Simulation summary

| Compound | System | Functional | Remark | Result |
|---|---|---|---|---|
| HF-induced Ge-H cleavage in GeH(GeH3)2-H (Ge cluster model, aqueous) | direct reaction in 1 M etchant without forming an adduct, 6 extra explicit solvent waters | PBE0-D3(BJ)/SMD//B3LYP-D4 | this method missed its lab check; the change with temperature is unreliable; ωB97M-V's barriers for Ge and SiGe are far above those from measured etch rates | log10 of the Eyring rate constant per bond (s⁻¹) at 80 °C and 1 M etchant -8.5 |
| aqueous reaction of HF with Si(NH2)3–NHSi(OH)3 (a molecular model of silicon nitride) to cleave the Si–N linkage | with 3 extra explicit water molecules and 1 M etchant, via an associative route | r2SCAN-D4/SMD//B3LYP-D4 | this method missed its lab check; the change with temperature is unreliable; probably overstates the barrier, as another protonated group would leave first; ωB97M-V's Si-N barriers are far below those from measured etch rates | log10 of the Eyring rate constant per bond (s⁻¹) at 80 °C and 1 M etchant 7.9 |
| the aqueous cleavage of the Ge-H bond of Ge(GeH3)(OH)2-H (a cluster model of germanium) by HF2⁻ | 3 further explicit waters, etchant at 1 mol/L, associative path | r2SCAN-D4/SMD//B3LYP-D4 | this method missed its lab check; the change with temperature is unreliable; ωB97M-V's barriers for Ge and SiGe are far above those from measured etch rates | log10 of the Eyring rate constant per bond (s⁻¹) at 80 °C and 1 M etchant -2.2 |
| aqueous oxidation of the Ge-H bond of GeH(GeH3)2-H (a cluster model of germanium) by H2O2 with NH3 | one-step oxidation mechanism, with 3 additional explicit waters, etchant as a preformed complex at 1 M | ωB97M-V/C-PCM//B3LYP-D4 | this method missed its lab check; the change with temperature is unreliable; B3LYP-D4 and ωB97M-V disagree, so the saddle may be misplaced; probably too high, as this functional overestimates saddles with a long O-O bond; ωB97M-V's barriers for Ge and SiGe are far above those from measured etch rates | log10 of the pseudo-first-order Eyring rate constant per bond in s⁻¹ at 80 °C and 1 mol/L preassociated etchant -14.8 |
| aqueous-phase reaction of H3PO4 with Si(SiH3)2(OH)-SiH3 (Si cluster model) that breaks the Si-Si bond | direct reaction in 1 M etchant without forming an adduct, 3 extra explicit solvent waters | LC-ωPBE-D3(BJ)/SMD//B3LYP-D4 | this method missed its lab check; the change with temperature is unreliable | log10 of the Eyring rate constant per bond (s⁻¹) at 80 °C and 1 M etchant -8.9; log10 of the Eyring rate constant per bond (s⁻¹) at 160 °C and 1 M etchant -7.0 |
| Ge-Ge bond cleavage in GeH2F-GeH3 (a cluster model of germanium) by OH⁻ in aqueous solution | with 3 extra explicit water molecules and 1 M etchant, via an associative route | LC-ωPBE-D3(BJ)/SMD//B3LYP-D4 | this method missed its lab check; the change with temperature is unreliable; ωB97M-V's barriers for Ge and SiGe are far above those from measured etch rates | log10 of the Eyring rate constant per bond (s⁻¹) at 80 °C and 1 M etchant -1.8 |
| the aqueous oxidation of the Ge-Ge bond of Ge(GeH3)(SiH3)(OH)-GeH3 (a cluster model of SiGe) by peracetic acid | 3 further explicit waters, etchant at 1 mol/L, one-step oxidation | ωB97M-V/C-PCM//B3LYP-D4 | this method missed its lab check; the change with temperature is unreliable; B3LYP-D4 and ωB97M-V disagree, so the saddle may be misplaced; probably too high, as this functional overestimates saddles with a long O-O bond; ωB97M-V's barriers for Ge and SiGe are far above those from measured etch rates | log10 of the Eyring rate constant per bond (s⁻¹) at 80 °C and 1 M etchant -8.6 |
| Ga–P bond oxidation in Ga(OH)2(H2O)-PH2 (GaP cluster model) by aqueous Br2 | stepwise oxidation mechanism, 3 additional explicit waters, etchant concentration 1 mol/L | LC-ωPBE-D3(BJ)/SMD//B3LYP-D4 | this method missed its lab check; the change with temperature is unreliable; rough, as its top isn't a saddle; the metal has fewer neighbors than in many solids, so may react far more easily than its film; the metal may hold too few waters; ωB97M-V's barriers on metals are below measured ones | log10 of the Eyring rate constant per bond (s⁻¹) at 80 °C and 1 M etchant 9.9 |
| H3O⁺-assisted hydrolysis of MoO2(OH)–OMoO2OH (a cluster mimicking MoO3) at the Mo–O bond in water | hydrolysis reaction, 3 additional explicit waters, etchant concentration 1 mol/L | LC-ωPBE-D3(BJ)/SMD//B3LYP-D4 | this method missed its lab check; the change with temperature is unreliable; rough, as its top isn't a saddle; probably too high, as the hydronium must stay beside the bond; the metal has fewer neighbors than in many solids, so may react far more easily than its film; the metal may hold too few waters; ωB97M-V's barriers on metals are below measured ones; forms with a further bridge, which can be much lower, were left out | log10 of the Eyring rate constant per bond (s⁻¹) at 80 °C and 1 M etchant 2.7; log10 of the Eyring rate constant per bond (s⁻¹) at 160 °C and 1 M etchant 2.5 |
| aqueous cleavage of the Si-O bond of Si(CH2Cl)(OH)2-OSiH3 (a cluster model of a low-k film or a silane's monolayer) by water (helped by H3PO4) | with 3 extra explicit water molecules and 1 M etchant, via an associative route | PBE0-D3(BJ)/SMD//B3LYP-D4 | this method missed its lab check; the change with temperature is unreliable | log10 of the Eyring rate constant per bond (s⁻¹) at 80 °C and 1 M etchant -1.6; log10 of the Eyring rate constant per bond (s⁻¹) at 160 °C and 1 M etchant -1.1 |
| Si-H bond cleavage in Si(GeH3)(OH)2-H (SiGe cluster model) by aqueous HF | with 3 extra explicit water molecules and 1 M etchant, via an associative route | LC-ωPBE-D3(BJ)/SMD//B3LYP-D4 | this method missed its lab check; the change with temperature is unreliable | log10 of the Eyring rate constant per bond (s⁻¹) at 80 °C and 1 M etchant 0.6 |
| splitting of the Ge-Ge bond by HF under aqueous conditions in the Ge(GeH3)F2-GeH3 cluster representing germanium | direct reaction in 1 M etchant without forming an adduct, 3 extra explicit solvent waters | r2SCAN-D4/SMD//B3LYP-D4 | this method missed its lab check; the change with temperature is unreliable; ωB97M-V's barriers for Ge and SiGe are far above those from measured etch rates | log10 of the Eyring rate constant per bond (s⁻¹) at 80 °C and 1 M etchant -9.2 |
| aqueous cleavage of the Al-N bond of [Al(OH)3-NH2]⁻ (a cluster model of AlN in an alkali) by water | hydrolysis pathway, in pure water, 3 extra water molecules treated explicitly | ωB97M-V/C-PCM//B3LYP-D4 | this method missed its lab check; the change with temperature is unreliable; the metal has fewer neighbors than in many solids, so may react far more easily than its film; the metal may hold too few waters; ωB97M-V's barriers on metals are below measured ones | common logarithm of the transition-state theory (TST) rate per bond per second in pure water at 80 °C 12.9; common logarithm of the transition-state theory (TST) rate per bond per second in pure water at 160 °C 13.0 |
| aqueous cleavage of the Si-O bond of Si(OH)-O at a corner of the cage Si4O6, whose other corners bear H (a cluster model of SiO2) by OH⁻ | with 3 extra explicit water molecules and 1 M etchant, via an associative route | r2SCAN-D4/SMD//B3LYP-D4 | this method missed its lab check; the change with temperature is unreliable | log10 of the Eyring rate constant per bond (s⁻¹) at 80 °C and 1 M etchant 3.8 |
| the aqueous cleavage of the Ge-Ge bond of GeH(GeH3)F-GeH3 (a cluster model of germanium) by water | 3 further explicit waters, in pure water, associative path | PBE0-D3(BJ)/SMD//B3LYP-D4 | this method missed its lab check; the change with temperature is unreliable; ωB97M-V's barriers for Ge and SiGe are far above those from measured etch rates | common logarithm of the transition-state theory (TST) rate per bond per second in pure water at 80 °C -8.6; common logarithm of the transition-state theory (TST) rate per bond per second in pure water at 160 °C -6.1 |
| aqueous Ga-O scission with HF2⁻ as the etching species (GaF2(H2O)-OGa(OH)2(H2O) cluster for Ga2O3) | microsolvated by 3 extra waters, 1 mol/L etchant, metal binds the entering ligand first | LC-ωPBE-D3(BJ)/SMD//B3LYP-D4 | this method missed its lab check; the change with temperature is unreliable; the metal has fewer neighbors than in many solids, so may react far more easily than its film; the metal may hold too few waters; ωB97M-V's barriers on metals are below measured ones; forms with a further bridge, which can be much lower, were left out | log10 of the Eyring rate constant per bond (s⁻¹) at 80 °C and 1 M etchant 8.7 |
| aqueous Si–Si hydrolysis of the silicon model cluster Si(SiH3)2(OH)–SiH3 | associative reaction in pure water with 3 more waters included explicitly | PBE0-D3(BJ)/SMD//B3LYP-D4 | this method missed its lab check; the change with temperature is unreliable | common logarithm of the transition-state theory (TST) rate per bond per second in pure water at 80 °C -3.9; common logarithm of the transition-state theory (TST) rate per bond per second in pure water at 160 °C -2.3 |
| Si–O bond cleavage in Si(OSiH3)(OH)2-OSiH3 (a cluster model of SiO2) by aqueous NH2OH attacking through its O atom | with 3 extra explicit water molecules and 1 M etchant, via an associative route | ωB97M-V/C-PCM//B3LYP-D4 | this method missed its lab check; the change with temperature is unreliable | log10 of the Eyring rate constant per bond (s⁻¹) at 80 °C and 1 M etchant -3.3 |
| aqueous cleavage of the Si-H bond of Si(OSiH3)(SiH3)(OH)-H (a cluster model of silicon with oxygen) by water | associative reaction in pure water with 3 more waters included explicitly | PBE0-D3(BJ)/SMD//B3LYP-D4 | this method missed its lab check; the change with temperature is unreliable | common logarithm of the transition-state theory (TST) rate per bond per second in pure water at 80 °C -0.5; common logarithm of the transition-state theory (TST) rate per bond per second in pure water at 160 °C 0.3 |
| breaking of the Si-C bond in a cluster model of SiC or SiCO, Si(OH)3-CH2SiH3, through acid hydrolysis with H3O⁺ in water | 1 further explicit water, etchant at 1 mol/L, dissociative path | LC-ωPBE-D3(BJ)/SMD//B3LYP-D4 | this method missed its lab check; the change with temperature is unreliable; with so few waters the separated reactants lie too high, so the etchant seems too reactive | log10 of the Eyring rate constant per bond (s⁻¹) at 80 °C and 1 M etchant -10.8; log10 of the Eyring rate constant per bond (s⁻¹) at 160 °C and 1 M etchant -7.9 |
| Si(OH)3-SiH3 + ClO⁻ reaction in water (Si–Si bond oxidation, silicon cluster model) | extra explicit H2O: 3, etchant: 1 mol/L, mechanism: one-step oxidation | PBE0-D3(BJ)/SMD//B3LYP-D4 | this method missed its lab check; the change with temperature is unreliable | log10 of the Eyring rate constant per bond (s⁻¹) at 80 °C and 1 M etchant 5.3 |
| the aqueous cleavage of the Si-Si bond of Si(OH)-Si under the dimer of a nine-atom cage cut from Si(100) and capped with H (a cluster model of silicon) by F⁻ | 3 further explicit waters, etchant at 1 mol/L, associative path | ωB97M-V/C-PCM//B3LYP-D4 | this method missed its lab check; the change with temperature is unreliable | log10 of the Eyring rate constant per bond (s⁻¹) at 80 °C and 1 M etchant 5.0 |
| the aqueous cleavage of the Si-O bond of Si(OSiH3)F2-OSiH3 (a cluster model of SiO2) by water (helped by H3PO4) | 3 further explicit waters, etchant at 1 mol/L, associative path | r2SCAN-D4/SMD//B3LYP-D4 | this method missed its lab check; the change with temperature is unreliable | log10 of the Eyring rate constant per bond (s⁻¹) at 80 °C and 1 M etchant 3.6; log10 of the Eyring rate constant per bond (s⁻¹) at 160 °C and 1 M etchant 3.2 |
| breaking of the Si-C bond in a cluster model of SiC or SiCO, Si(CH2SiH3)(OH)2-CH2SiH3, through acid hydrolysis with H3O⁺ in water | direct reaction in 1 M etchant without forming an adduct, 3 extra explicit solvent waters | PBE0-D3(BJ)/SMD//B3LYP-D4 | this method missed its lab check; the change with temperature is unreliable; a lower path may exist; probably too high, as the hydronium must stay beside the bond | log10 of the Eyring rate constant per bond (s⁻¹) at 80 °C and 1 M etchant -10.9; log10 of the Eyring rate constant per bond (s⁻¹) at 160 °C and 1 M etchant -8.3 |
| Si-Si bond cleavage in SiH2(SiH3)-SiH3 (a cluster model of silicon) by F⁻ in aqueous solution | 1 further explicit water, etchant at 1 mol/L, associative path | r2SCAN-D4/SMD//B3LYP-D4 | this method missed its lab check; the change with temperature is unreliable; rough, as its top isn't a saddle; with so few waters the separated reactants lie too high, so the etchant seems too reactive | log10 of the Eyring rate constant per bond (s⁻¹) at 80 °C and 1 M etchant 2.3 |
| aqueous cleavage of the Si-Si bond of SiH(OH)-SiH2 in the ring SiH(OH)(SiH2)4 (a cluster model of amorphous silicon) by water | direct reaction in pure water with 3 more waters included explicitly, no intermediate adduct | PBE0-D3(BJ)/SMD//B3LYP-D4 | this method missed its lab check; the change with temperature is unreliable | common logarithm of the transition-state theory (TST) rate per bond per second in pure water at 80 °C -1.1; common logarithm of the transition-state theory (TST) rate per bond per second in pure water at 160 °C -0.2 |
| the aqueous cleavage of the Si-N bond of Si(NHSiH3)2(NH2)-NH2 (a cluster model of silicon nitride) by HF2⁻ | 3 further explicit waters, etchant at 1 mol/L, associative path | PBE0-D3(BJ)/SMD//B3LYP-D4 | this method missed its lab check; the change with temperature is unreliable; ωB97M-V's Si-N barriers are far below those from measured etch rates | log10 of the Eyring rate constant per bond (s⁻¹) at 80 °C and 1 M etchant 5.6 |
| Ga–As bond oxidation in GaCl2(H2O)-AsH2 (GaAs cluster model) by aqueous Br2 | stepwise oxidation mechanism, 3 additional explicit waters, etchant concentration 1 mol/L | ωB97M-V/C-PCM//B3LYP-D4 | this method missed its lab check; the change with temperature is unreliable; the metal has fewer neighbors than in many solids, so may react far more easily than its film; the metal may hold too few waters; ωB97M-V's barriers on metals are below measured ones | log10 of the Eyring rate constant per bond (s⁻¹) at 80 °C and 1 M etchant -1.8 |
| reaction of HCl with YF2(H2O)–OY(OH)2(H2O) (model compound for Y2O3) that cleaves the Y–O linkage in aqueous solution | 3 additional explicit water molecules, 1 M preassociated etchant, incoming ligand binds to the metal first | LC-ωPBE-D3(BJ)/SMD//B3LYP-D4 | this method missed its lab check; the change with temperature is unreliable; rough, as its top isn't a saddle; the metal has fewer neighbors than in many solids, so may react far more easily than its film; the metal may hold too few waters; ωB97M-V's barriers on metals are below measured ones; forms with a further bridge, which can be much lower, were left out | log10 of the pseudo-first-order Eyring rate constant per bond in s⁻¹ at 80 °C and 1 mol/L preassociated etchant 6.4 |
| reaction in water in which HO2⁻ oxidizes the Si-H bond of Si(GeH3)(SiH3)2-H (a molecular model of SiGe) | stepwise oxidation mechanism, 3 additional explicit waters, etchant concentration 1 mol/L | ωB97M-V/C-PCM//B3LYP-D4 | this method missed its lab check; the change with temperature is unreliable; probably too high, as this functional overestimates saddles with a long O-O bond | log10 of the Eyring rate constant per bond (s⁻¹) at 80 °C and 1 M etchant -1.3 |
| SiH3-SiH3 + HF reaction in water (Si–Si cleavage, cluster model of Si) | with 3 extra explicit water molecules and 1 M etchant, via an associative route | DLPNO-CCSD(T)/CBS//B3LYP-D4 plus ωB97M-V/SMD solvation | this method missed its lab check; the change with temperature is unreliable | log10 of the Eyring rate constant per bond (s⁻¹) at 80 °C and 1 M etchant -6.7 |
| the aqueous cleavage of the Si-O bond of SiF3-OSi(CH3)3 (a cluster model of a silylated oxide or low-k film) by OH⁻ | 3 further explicit waters, etchant at 1 mol/L, associative path | ωB97M-V/C-PCM//B3LYP-D4 | this method missed its lab check; the change with temperature is unreliable | log10 of the Eyring rate constant per bond (s⁻¹) at 80 °C and 1 M etchant 2.1 |